Simulation summary

SbVS4 in P6_3/mmc, treated as non-magnetic / DFT-LDA (remark: doubtful: it includes the strain energy of another functional's geometry) / energy difference E − EFM (reference initialized as FM): 22.02 meV per V atom
WVO4 (tungsten vanadium oxide) in Cmmm, collinear AFM, moments changing sign from one (001) plane to the next / DFT (PBEsol) (remark: doubtful: it includes the strain energy of another functional's geometry) / energy difference E − EFM (reference initialized as FM): -35.65 meV per V atom
VSnTe4 (vanadium tin telluride) in P3m1, treated as non-magnetic / optB88-vdW (remark: doubtful: it includes the strain energy of another functional's geometry) / energy difference E − EFM (reference initialized as FM): 261.9 meV per V atom
VNbO4 in I41md, spins alternating (001) planes / RPBE (remark: doubtful: it includes the strain energy of another functional's geometry) / energy difference E − EFM (reference initialized as FM): 119.3 meV per V atom
CrVO4-type PVO4 in Cmcm, treated as non-magnetic / DFT (PBEsol) / energy difference E − EFM (reference initialized as FM): 391.7 meV per V atom
tetragonal PbVO3, treated as non-magnetic / DFT (PBE) (remark: doubtful: it includes the strain energy of another functional's geometry) / energy difference E − EFM (reference initialized as FM): 140.1 meV per V atom
HfVO4 (hafnium vanadium oxide) in P2_1, collinear AFM, moments changing sign from one (010) plane to the next / DFT-LDA (remark: doubtful: it includes the strain energy of another functional's geometry) / energy difference E − EFM (reference initialized as FM): 62.63 meV per V atom